Simulation summary

[hybrid DFT (HSE06)] rhombohedral PbTaNbV2O11 (space group R3m, rhombohedral), under biaxial strain of +2% in the (0001) plane: calculated band gap = 3.83 eV
[vdW-DF3-opt2] zinc blende BeS (space group F-43m, cubic), +2% biaxial strain parallel to (001), zero out-of-plane strain: calculated band gap = 3.00 eV [observed: unstrained BeS (F-43m): band gap 5.5 eV]
[hybrid DFT (HSE06)] monoclinic Mg4MnCd3S4Te4 (space group Cm, monoclinic), +1.5% strain applied along the [010] axis: calculated band gap = 2.27 eV
[hybrid DFT (HSE06)] cubic Ta7Ni (space group Im-3m, cubic), under biaxial strain of +0.75% in the (110) plane: calculated band gap = 0.00 eV